Computed values

r²SCAN predicts that the (10$\bar{1}$) surface of Li$_{3}$AgZn [No. 11] has a work function of 2.79 eV. r²SCAN predicts that the (021) surface of Ir$_{32}$PdIn$_{15}$B$_{32}$ [No. 12] has a surface energy of 1.73 J/m2. r²SCAN+rVV10 predicts that ScRhGe [No. 62] has a net magnetic moment of 0.00 μB/atom. r²SCAN predicts that the (112) surface of Zr$_{5}$Hg$_{3}$ [No. 140] has a surface energy of 1.55 J/m2. r²SCAN, against HSE06's band edges predicts that an interstitial Cu atom in Y$_{3}$AlO$_{6}$ [No. 36] has a defect's donor level, below the conduction-band bottom of 1.36 eV, a defect's deepest level, from the nearer band edge of 1.80 eV and a defect's acceptor level, above the valence-band top of 4.91 eV. r²SCAN gives the (120) surface of Hg$_{8}$Cd$_{7}$SbO$_{16}$ [No. 12] a work function of 3.87 eV. HSE06+D3 gives Sn$_{3}$S$_{4}$ [No. 12] a formation energy of -0.43 eV/atom. r²SCAN gives AgCuZnSiTe4 [I-4] a density of 5.71 g/cm³, an energy above competing phases of 1 meV/atom and a cohesive energy of 2.98 eV/atom.